Simulation summary

trigonal Ba7Al13 (P-3m1) by r2SCAN -> reflectivity at 450 nm 56 %, reflectivity at 550 nm 56 %, reflectivity at 633 nm 54 %, reflectivity at 650 nm 54 %
cubic SrPtAl (P2_13) by r2SCAN -> reflectivity at 450 nm 45 %, reflectivity at 550 nm 50 %, reflectivity at 633 nm 44 %, reflectivity at 650 nm 44 %
tetragonal ScTaAl2 (P4/mmm) by r2SCAN -> reflectivity at 450 nm 51 %, reflectivity at 550 nm 51 %, reflectivity at 633 nm 54 %, reflectivity at 650 nm 53 %
monoclinic Hf2Pt3Zn2 (C2/m) by r2SCAN -> reflectivity at 450 nm 41 %, reflectivity at 550 nm 50 %, reflectivity at 633 nm 52 %, reflectivity at 650 nm 52 %
orthorhombic Ti2Rh5As (Pbam) by r2SCAN -> reflectivity at 450 nm 62 %, reflectivity at 550 nm 56 %, reflectivity at 633 nm 57 %, reflectivity at 650 nm 57 %
rhombohedral Ca3Cu7Ga2 (R-3m) by r2SCAN -> reflectivity at 450 nm 57 %, reflectivity at 550 nm 69 %, reflectivity at 633 nm 71 %, reflectivity at 650 nm 72 %
monoclinic K3CeSn2Se6 (C2/m) by r2SCAN+rVV10 -> reflectivity at 450 nm 29 %, reflectivity at 550 nm 23 %, reflectivity at 633 nm 25 %, reflectivity at 650 nm 24 %
rhombohedral La2Ni3Ru (R-3m) by r2SCAN -> reflectivity at 450 nm 57 %, reflectivity at 550 nm 53 %, reflectivity at 633 nm 59 %, reflectivity at 650 nm 60 %
tetragonal SrLa4Se5 (I4/mmm) by r2SCAN+rVV10 -> reflectivity at 450 nm 9 %, reflectivity at 550 nm 21 %, reflectivity at 633 nm 21 %, reflectivity at 650 nm 26 %
tetragonal Sr2Au5Al (I4mm) by r2SCAN -> reflectivity at 450 nm 70 %, reflectivity at 550 nm 68 %, reflectivity at 633 nm 61 %, reflectivity at 650 nm 59 %
orthorhombic Zr2NiN (Cmcm) by r2SCAN -> reflectivity at 450 nm 48 %, reflectivity at 550 nm 52 %, reflectivity at 633 nm 56 %, reflectivity at 650 nm 56 %
Pd8Zn (I4/mmm) by r2SCAN -> reflectivity at 450 nm 63 %, reflectivity at 550 nm 68 %, reflectivity at 633 nm 71 %, reflectivity at 650 nm 71 %
Mn6FeSnN2 (P4/mmm) by r2SCAN -> reflectivity at 450 nm 46 %, reflectivity at 550 nm 47 %, reflectivity at 633 nm 50 %, reflectivity at 650 nm 50 %
cubic ZrRu3B (Pm-3m) by r2SCAN -> reflectivity at 450 nm 57 %, reflectivity at 550 nm 45 %, reflectivity at 633 nm 44 %, reflectivity at 650 nm 43 %
Ho6Cu16Al7 (Fm-3m) by r2SCAN -> reflectivity at 450 nm 50 %, reflectivity at 550 nm 55 %, reflectivity at 633 nm 63 %, reflectivity at 650 nm 65 %
orthorhombic CaAlB14 (Imma) by r2SCAN -> reflectivity at 450 nm 26 %, reflectivity at 550 nm 22 %, reflectivity at 633 nm 20 %, reflectivity at 650 nm 20 %
orthorhombic GaAl2 (Pnma) by r2SCAN -> reflectivity at 450 nm 92 %, reflectivity at 550 nm 91 %, reflectivity at 633 nm 90 %, reflectivity at 650 nm 90 %
tetragonal Y3NiPd2 (P4/mmm) by r2SCAN -> reflectivity at 450 nm 37 %, reflectivity at 550 nm 47 %, reflectivity at 633 nm 55 %, reflectivity at 650 nm 57 %
orthorhombic MgRh3 (Imm2) by r2SCAN -> reflectivity at 450 nm 70 %, reflectivity at 550 nm 71 %, reflectivity at 633 nm 70 %, reflectivity at 650 nm 70 %
rhombohedral Sr2CaPdPt8 (R-3m) by r2SCAN -> reflectivity at 450 nm 53 %, reflectivity at 550 nm 60 %, reflectivity at 633 nm 63 %, reflectivity at 650 nm 64 %
tetragonal IrPtAl2 (P4/mmm) by r2SCAN -> reflectivity at 450 nm 42 %, reflectivity at 550 nm 48 %, reflectivity at 633 nm 52 %, reflectivity at 650 nm 54 %
monoclinic TiIr2 (C2/m) by r2SCAN -> reflectivity at 450 nm 62 %, reflectivity at 550 nm 60 %, reflectivity at 633 nm 58 %, reflectivity at 650 nm 57 %
Ti4NiSi (P4/mcc) by r2SCAN -> reflectivity at 450 nm 51 %, reflectivity at 550 nm 50 %, reflectivity at 633 nm 56 %, reflectivity at 650 nm 56 %
cubic Ru2AlSn (Fm-3m) by r2SCAN -> reflectivity at 450 nm 44 %, reflectivity at 550 nm 41 %, reflectivity at 633 nm 36 %, reflectivity at 650 nm 34 %
tetragonal Ca4PtBiO (I4mm) by r2SCAN+rVV10 -> reflectivity at 450 nm 38 %, reflectivity at 550 nm 37 %, reflectivity at 633 nm 32 %, reflectivity at 650 nm 30 %
YbRhIn (Pnma) by r2SCAN -> reflectivity at 450 nm 51 %, reflectivity at 550 nm 55 %, reflectivity at 633 nm 58 %, reflectivity at 650 nm 59 %
orthorhombic BaPd5Ga3 (Cmcm) by r2SCAN -> reflectivity at 450 nm 53 %, reflectivity at 550 nm 58 %, reflectivity at 633 nm 59 %, reflectivity at 650 nm 60 %
tetragonal SrCaRu2Ge2 (P4mm) by r2SCAN -> reflectivity at 450 nm 38 %, reflectivity at 550 nm 42 %, reflectivity at 633 nm 42 %, reflectivity at 650 nm 42 %
orthorhombic Sr3Ca2Mg (Cmmm) by r2SCAN -> reflectivity at 450 nm 52 %, reflectivity at 550 nm 61 %, reflectivity at 633 nm 69 %, reflectivity at 650 nm 69 %
tetragonal Sr2Ga3Al4Ge (P-4m2) by r2SCAN -> reflectivity at 450 nm 61 %, reflectivity at 550 nm 58 %, reflectivity at 633 nm 55 %, reflectivity at 650 nm 55 %
tetragonal FeIr3 (I4/mmm) by r2SCAN -> reflectivity at 450 nm 71 %, reflectivity at 550 nm 69 %, reflectivity at 633 nm 67 %, reflectivity at 650 nm 68 %
orthorhombic Ba2Pt3Si5 (Ibam) by r2SCAN -> reflectivity at 450 nm 44 %, reflectivity at 550 nm 46 %, reflectivity at 633 nm 51 %, reflectivity at 650 nm 51 %